First-principles data

[transition-state theory on ωB97M-V//r2SCAN+rVV10] amorphous SiO2 with 4.1 OH per nm², bis(ethylcyclopentadienyl)ruthenium adsorbed on a full inhibitor layer of butanoic acid (bound by nPrCOOH + OH* → C4H7O2* + H2O; 3.4 per nm²), 1.45 nm² cell, gas at 10 Pa (remark: not checked against measurements; one patch of a glass that a learned potential made; the slab has a lower form; with estimated vibrations): log10 of the equilibrium fractional coverage by the intact molecule, ignoring reactions (250 °C) = -5.6
[r2SCAN+rVV10] adsorbed Mo monomer on a pseudomorphic Zn double layer on Cu(111) (remark: not checked against measurements; the adatom is metastable, as it's lower once it enters or rearranges the surface; functionals disagree on its spin; the added element's arrangement is assumed): hopping diffusion barrier in the easiest direction = 0.079 eV
[optB88-vdW//rev-vdW-DF2] NH adlayer on the Ni(111) surface, lateral cell area: 0.85 nm² (remark: not checked against measurements; the surface itself rearranges; lies above a mixture of thinner and denser layers in rev-vdW-DF2): mean formation energy per adsorbate (10.6 per nm², against NH3(g) and H2(g)) = 0.25 eV
[HSE06 on r2SCAN geometries] BAs (boron arsenide) in F-43m, no. 216, coherent twin interface on the (111) plane, rotational twin, free-hole concentration 10×10²⁰ cm⁻³ (remark: not checked against measurements; the cell has little or no gap): fault energy = 12.8 mJ/m²
[DFT-r2SCAN] indium zinc oxide (amorphous, 1 In per 2 Zn), O atom (bonded to 1 In and 3 Zn; 3.77 Å from the defect) at an O vacancy (charge 0; the missing O was bonded to 1 In and 3 Zn; nearest metals In at 1.9 Å, Zn at 2.0 Å, Zn at 2.5 Å, Zn at 2.6 Å and Zn at 3.3 Å) (remark: not checked against measurements; a learned potential made the glass; the structure isn't a minimum in HSE06; includes a lasting rearrangement of the glass; with the core hole its sign may differ): initial-state O 1s binding-energy shift (relative to its element's mean in the defect-free film) = -0.04 eV, initial-state O 1s binding-energy shift (relative to the same atom without the defect) = 0.16 eV
[transition-state theory on r2SCAN+rVV10] clean (0001) surface of ruthenium, reaction Ru(dmbd)(CO)3 → C9H9O3Ru* + H* (by C-H scission; Ru(dmbd)(CO)3 = tricarbonyl(2,3-dimethylbutadiene)ruthenium) at a full inhibitor layer of 3-hexyne (bound by hexyne → C6H9* + ½ H2; 3.2 per nm²), less one molecule per cell,, 1.57 nm² slab cell, gas phase at 10 Pa (remark: not checked against measurements; a product has no bond to the surface, and might desorb; with estimated vibrations): log10 of the reverse rate constant in s⁻¹ (250 °C) = 11.5
[HSE06//r2SCAN+rVV10] F-covered AlN(10-10) at a coverage of 4.3 F atoms/nm², starting from the clean surface, removal of one surface atom as AlF3(g), A = 0.93 nm² per surface cell (remark: not checked against measurements; a rebuilt layer, which a real surface needn't reach; an upper bound): removal energy (at the easiest site found, with any ligands taken from the surface) = 6.79 eV
[DFT-r2SCAN] amorphous In-Ga-Zn oxide (In:Ga:Zn = 5:1:6), In atom (bonded to 5 O; 3.95 Å from the defect) at an O vacancy holding one H (charge +1; as H on metal; the missing O was bonded to 2 In and 2 Zn; nearest metals Zn at 2.0 Å, In at 2.3 Å, Zn at 2.4 Å, In at 2.5 Å and Zn at 2.9 Å) (remark: such values missed their lab check, which had only other elements; a learned potential made the glass): quadrupole coupling C_Q of ¹¹⁵In = 269 MHz, field-gradient asymmetry η = 0.28
[RPBE//rev-vdW-DF2] the reaction CH3C* → CH2C* + H* on Mo(111): activation barrier from the adsorbed reactant = 0.38 eV
[binary-encounter-Bethe (BEB) theory on Hartree-Fock orbitals with an ωB97M-V threshold] gaseous ScH3, name: scandium trihydride (remark: not checked against measurements; Hartree-Fock's electronic state may differ from DFT's): total electron-impact ionization cross section at 100 eV = 5.36 Å², total electron-impact ionization cross section at 200 eV = 4.01 Å², total electron-impact ionization cross section at 500 eV = 2.27 Å², total electron-impact ionization cross section at 1000 eV = 1.36 Å²
[DFT-PBEsol] lanthanum-doped wurtzite Al0.75Sc0.25N (8.33% of cation sites), (0001) monodomain film, in-plane biaxial strain -2%, a single quasi-random Al32Sc12La4N48 configuration (remark: not checked against measurements): elastic constant C11 = 268 GPa, elastic constant C12 = 153 GPa, elastic constant C13 = 118 GPa, elastic constant C33 = 238 GPa, elastic constant C44 = 65 GPa
[r2SCAN+rVV10] SiH2(NHtBu)2 adsorbed on bare α-Al2O3(0001), coverage 0.73 per nm², intact (remark: partly dissociated, with a bond stretched by over 18%; a bond of the surface opens): deformation energy of the surface = 1.91 eV, deformation energy of the adsorbate = 4.33 eV, interaction energy of the deformed adsorbate and surface = -9.42 eV, nonlocal dispersion term of the adsorption energy = -0.73 eV
[rev-vdW-DF2] adatom of carbon on the CoSi(100) surface terminated by a mixed cobalt–silicon layer, 1.3 C/nm², most stable site: vibrational frequency of C in the fixed host (lowest of three modes) = 321 cm⁻¹, vibrational frequency of C in the fixed host (middle of three modes) = 537 cm⁻¹, vibrational frequency of C in the fixed host (highest of three modes) = 854 cm⁻¹
[DFT (LDA)] anatase TiO2 with 1 Al for Ti and 1 P for Ti in 16 formula units, lowest arrangement found, stress-free, space group P1, the ideal anatase cell's axes a ≤ b (remark: the same calculation in PBEsol on the r2SCAN+rVV10 structure missed its lab check; one mode may be slightly unstable): optical permittivity along a = 6.50, optical permittivity along b = 6.07, optical permittivity along c = 5.67
[LAK with a full core hole on r2SCAN geometries] amorphous In-Ga-Zn-O (In:Ga:Zn = 2:1:1), O atom (neighbours Zn at 1.92 Å (which has 4 O), Zn at 2.08 Å (4 O), In at 2.14 Å (5 O), In at 2.15 Å (5 O); 3.33 Å from the defect) at an O vacancy (charge +2; the missing O was bonded to 3 In and 1 Zn; nearest metals Zn at 2.1 Å, In at 2.2 Å, In at 2.8 Å, In at 2.9 Å and Ga at 3.1 Å), convolved with a 1 eV broadening function, energies calibrated on the observed peak of ZnO (remark: not checked against measurements; a learned potential made the glass; includes a lasting rearrangement of the glass): peak cross-section of the O K-edge absorption (1st of 4 peaks) = 0.84 Mb, peak cross-section of the O K-edge absorption (2nd of 4 peaks) = 0.74 Mb, peak cross-section of the O K-edge absorption (3rd of 4 peaks) = 0.67 Mb, peak cross-section of the O K-edge absorption (4th of 4 peaks) = 0.38 Mb
[optB88-vdW//rev-vdW-DF2] SiIN(CH3)2 adsorbed on Si-terminated NbSi2(10-12) (remark: the same calculation in rev-vdW-DF2 missed its lab check): formation energy (against CH4(g), NH3(g), SiH4(g), HI(g) and H2(g)) = -0.79 eV
[transition-state theory on HSE06-D3(BJ)//r2SCAN+rVV10 with a CCSD(T) cluster correction] H-terminated Ge(111) (one H per surface Ge atom), etch step (*Ge)3GeH + HBr(g) → (*Ge)3GeBr + H2(g) (HBr replacing H), 1.25 nm² slab model (remark: r2SCAN+rVV10 missed its lab check on barriers): log10 of the rate of crossing the barrier in s⁻¹ (from the gas at 1 Torr, per free site, 25 °C) = -16.6, log10 of the rate of crossing the barrier in s⁻¹ (from the gas at 1 Torr, per free site, 250 °C) = -7.9, log10 of the rate of crossing the barrier in s⁻¹ (from the gas at 1 Torr, per free site, 600 °C) = -3.1, log10 of the rate constant of crossing the barrier in s⁻¹ (from the adsorbed state, 25 °C) = -9.3
[harmonic transition-state theory on optB88-vdW//rev-vdW-DF2] the reaction Si2H6* → 2 SiH3* on Rh(111) precovered with 4.0 Cl per nm², 1.01 nm² cell (remark: the same calculation in rev-vdW-DF2 missed its lab check on clean surfaces' barriers; it may split as it lands; the path may rise further; only an estimate, as no saddle converged; further bonds break past the saddle): log10 of the forward rate constant in s⁻¹ (200 °C) = 11.4, log10 of the forward rate constant in s⁻¹ (300 °C) = 11.5, log10 of the forward rate constant in s⁻¹ (400 °C) = 11.6
[HSE06 ΔSCF on r2SCAN geometries] ordered Hf0.5Zr0.5O2 in Pc, no. 7, F_O–N_O complex, polar orthorhombic phase, Hf and Zr in alternate (001) planes, charge -2, on the O site with 2 Zr at 2.04 to 2.16 Å and 1 Hf at 2.13 Å and the O site with 2 Hf at 2.12 to 2.24 Å and 2 Zr at 2.15 to 2.26 Å, atom: Zr with 5 O at 2.11 to 2.29 Å, 1 N at 2.13 Å and 1 F at 2.23 Å, 2.1 Å from the defect (remark: such values missed their lab check, which had only other elements): core-level Zr 3d binding-energy shift (relative to the perfect crystal) = -1.89 eV
[CCSD(T)//ωB97X-D3(BJ)] gas-phase dissociation MoO(OEt) → Mo(OEt) + O (remark: not checked against measurements; some of this molecule's thresholds have a large triples correction): bond dissociation energy at 0 K = 6.90 eV
[r2SCAN+rVV10//rev-vdW-DF2] dissociation of adsorbed HCO into adsorbed CO and adsorbed H on the Ru/Si-terminated (110) surface of CsCl-type RuSi (remark: not checked against measurements): reaction energy (each species adsorbed separately) = -1.02 eV
[ωB97M-V/SMD//B3LYP-D4] the aqueous cleavage of the Si-O bond of SiF3-OSiH3 (a cluster model of SiO2) by water (helped by NH4⁺), 3 further explicit waters, etchant at 1 mol/L, associative path (remark: this method missed its lab check): Gibbs energy of the third intermediate relative to the separated reactants (adduct, 25 °C) = 35.2 kJ/mol, Gibbs energy of the fourth transition state relative to the separated reactants (Si-O breaks, 25 °C) = 41.2 kJ/mol, Gibbs energy of the product complex relative to the separated reactants (25 °C) = 33.8 kJ/mol
[PBE0-D3(BJ)//ωB97X-D3(BJ)] gas-phase dissociative electron attachment e⁻ + TiCl3(SMe) → TiCl3⁻ + SMe (remark: not checked against measurements): thermochemical threshold energy at 0 K = 0.58 eV
[B3LYP-D4/C-PCM] first intermediate in the aqueous cleavage of the Si-H bond of Si(NH2)3-H (a cluster model of hydrogen-rich nitride or polysilazane) by OH⁻, 3 further explicit waters, etchant at 1 mol/L, associative path; at this point: adduct: Si-H distance (bond to the leaving group) = 1.568 Å, Si-O distance (new bond) = 1.824 Å, angle between the new bond and the bond to the leaving group = 177 degrees